First-principles data

surface reaction cyclo[C(CH2CH3)(SiCl)CHCHCHCH](ads) → EtCp(ads) + SiCl(ads) on NiSi2(111) with Si termination; optB88-vdW//rev-vdW-DF2 (remark: not checked against measurements); reaction energy (each species adsorbed separately) 0.14 eV
CHCHCHC(a) → CHCHC(a) + CH(a) on the ruthenium (10-11) surface; rev-vdW-DF2 (remark: not checked against measurements); reaction energy (each species adsorbed separately) -0.50 eV
β-Si3N4(0001) with 6.0 OH and 6.0 NH per nm², carrying the product of Mo(CO)6 → Mo(CO)5* + CO, reaction Mo(CO)5* + H2 → Mo(CO)4(H2)* + CO, A = 1.50 nm² per cell; ωB97M-V//r²SCAN+rVV10 (remark: not checked against measurements; the slab has a lower form); reaction energy (from the separated reactants to the adsorbed products) 0.49 eV; reaction energy (from the separated reactants to the separated products) 0.71 eV; desorption energy of the gaseous product 0.22 eV
OH-terminated amorphous SiO2 (4.1 OH nm⁻²), reaction CF3COOH → O2CCF3* + H* (opening one of the surface's Si-O bonds), A = 1.45 nm² per cell; HSE06-D3(BJ)//r²SCAN+rVV10 (remark: not checked against measurements; one patch of a glass that a learned potential made; the slab has a lower form); reaction energy (from the separated reactants to the adsorbed products, with the surface annealed) -0.51 eV
reaction Al(CH3CH(CH2)CH3)Cl* → AlCl* + CH3CH(CH2)CH3* on Al-terminated θ-CuAl2(001); rev-vdW-DF2 (remark: this method puts whole depositions too far uphill); reaction energy (each species adsorbed separately) 0.35 eV
bare molybdenum(110), reaction MoCp2H2 → MoH(C5H5)2* + H* (MoCp2H2 = bis(cyclopentadienyl)dihydridomolybdenum) at a full inhibitor layer of butanethiol (bound by BuSH → C4H9S* + ½ H2; 5.9 per nm²), less one molecule per cell,, A = 1.54 nm² per cell; r²SCAN+rVV10 (remark: not checked against measurements; the inhibitors move aside, over an unknown barrier); reaction energy (from the separated reactants to the adsorbed products) -0.22 eV
hydroxylated monoclinic ZrO2(-111), with 4.5 bridging OH per nm², reaction O-[C3H9Si]* + Zr(NMe2)4 → O-Zr(NMe2)3* + [C3H9Si]NMe2 (Zr(NMe2)4 = tetrakis(dimethylamido)zirconium) at a full inhibitor layer of (dimethylamino)trimethylsilane (bound by SiMe3(NMe2) + H* → SiC3H9* + C2H7N; 3.0 per nm²), 1.33 nm² cell; r²SCAN+rVV10 (remark: not checked against measurements); reaction energy (from the separated reactants to the adsorbed products) 1.93 eV; reaction energy (from the separated reactants to the separated products) -0.05 eV
elementary step SiClF2* → SiClF* + F* on the Ni-terminated (100) surface of δ-Ni2Si (axes b < a < c); RPBE//rev-vdW-DF2 (remark: not checked against measurements); reaction energy (each species adsorbed separately) 0.81 eV
cleavage of hydrogen from surface-bound NH3, with NH2 and H both staying adsorbed, on C54-TiSi2(111) terminated by silicon; optB88-vdW//rev-vdW-DF2 (remark: not checked against measurements); reaction energy (each species adsorbed separately) -0.34 eV
surface reaction SiH3OH_ads → SiH3_ads + OH_ads on tetragonal WSi2(112), Si termination; optB88-vdW//rev-vdW-DF2 (remark: not checked against measurements); reaction energy (each species adsorbed separately) -1.00 eV
amorphous Si4O5N2 network, reaction Si-N + HF → Si-F + H-N of one molecule with one Si-N bond, scissile bond of 1.62 Å chosen to give a low-energy transition structure, attacked Si center bearing 3 N and 1 O, departing N 2-fold coordinated by Si with a bond angle of 142°; rev-vdW-DF2 on r²SCAN+rVV10 geometries (remark: the same calculation in r2SCAN+rVV10 missed its lab check on reaction energies; a learned potential made the glass; the attacked bond doesn't fully break); reaction energy (from the free gas and the empty glass, negative if favourable) -1.76 eV
SiHCl2(ads) → SiHCl(ads) + Cl(ads) on the Rh(211) surface; rev-vdW-DF2 (remark: not checked against measurements); reaction energy (each species adsorbed separately) -0.93 eV
AlH2(N(CH3)2)(a) → AlH(N(CH3)2)(a) + H(a) on tungsten(110); optB88-vdW//rev-vdW-DF2 (remark: this method puts whole depositions too far uphill); reaction energy (each species adsorbed separately) -0.18 eV
the reaction MoH2Cp2* + H* → MoH2(Cp)* + CpH* on Si-terminated hexagonal MoSi2(10-11); RPBE//rev-vdW-DF2 (remark: this method puts whole depositions too far uphill); reaction energy (each species adsorbed separately) -1.70 eV
H-covered Si(001)-2×1, reaction SiHSiH3(g) + H* → SiH2(SiH3)* (insertion in a surface bond) at a surface Ge atom next to Ge, 2.36 nm² cell; r²SCAN+rVV10 (remark: not checked against measurements; a structure isn't fully relaxed); reaction energy (from the separated reactants to the product) -3.13 eV
reaction Sc(MeCp)3* → Sc(MeCp)2* + (MeCp)* on Al/Sc-terminated Al3Sc(111); r²SCAN+rVV10//rev-vdW-DF2 (remark: this method puts whole depositions too far uphill); reaction energy (each species adsorbed separately) -0.76 eV
reaction SiI* → I* + Si* on Si-terminated ZrSi2(021) (axes c < a < b); optB88-vdW//rev-vdW-DF2 (remark: not checked against measurements); reaction energy (each species adsorbed separately) -0.57 eV
elementary step SiCl3* → SiCl2* + Cl* at the Ni/Si-terminated (111) surface of NiSi; r²SCAN+rVV10//rev-vdW-DF2 (remark: not checked against measurements); reaction energy (each species adsorbed separately) -0.70 eV
reaction TaCp2* → Ta(cyclo[CCHCHCHCH])(Cp)* + H* on Si-terminated TaSi2(10-12); optB88-vdW//rev-vdW-DF2 (remark: this method puts whole depositions too far uphill); reaction energy (each species adsorbed separately) -0.87 eV
conversion of adsorbed CH3CH(CH3)NC(CH3)O and adsorbed oxygen into adsorbed CH3C(CH3)NC(CH3)O and adsorbed OH on Cu(111); RPBE//rev-vdW-DF2 (remark: not checked against measurements); reaction energy (each species adsorbed separately) 0.55 eV
otherwise clean Si(001) surface in its 2×1 reconstruction under −1.5% in-plane strain, reaction SiH2Cl* → SiHCl* + H* (decomposition of an adsorbed fragment; the group's H moves to a surface Si atom that is three or more bonds from its site, and its Si atom bonds to a surface Si atom that is two bonds from its site) at the two atoms of one dimer (Si-SiH2Cl and Si-Cl), A = 2.29 nm² per surface cell; HSE06-D3(BJ)//r²SCAN+rVV10 (remark: not checked against measurements); reaction energy -0.84 eV
the reaction CH3CHC(O)CCHCHC* → CH3CC(O)CCHCHC* + H* on Ir(111); r²SCAN+rVV10//rev-vdW-DF2 (remark: not checked against measurements); reaction energy (each species adsorbed separately) -0.12 eV
bare Co(0001), reaction HfCp(NMe2)3 → Hf(NMe2)3* + C5H5* (HfCp(NMe2)3 = (cyclopentadienyl)tris(dimethylamido)hafnium), 0.84 nm² cell; r²SCAN+rVV10 (remark: not checked against measurements); reaction energy (from the separated reactants to the adsorbed products, with the surface annealed) -2.65 eV
OH-terminated amorphous TiO2 (4.1 OH nm⁻²), reaction [C5H5N]H* + Hf(NMe2)4 → [C5H5N]Hf(NMe2)3* + HNMe2 (Hf(NMe2)4 = tetrakis(dimethylamido)hafnium) at a full inhibitor layer of pyridine (bound by pyridine + H* → C5H6N*; 1.4 per nm²), A = 1.46 nm² per cell; rev-vdW-DF2//r²SCAN+rVV10 (remark: not checked against measurements; one patch of a glass that a learned potential made; the reference layer relaxed to a lower form); reaction energy (from the separated reactants to the adsorbed products) -1.47 eV; reaction energy (from the separated reactants to the separated products) -1.11 eV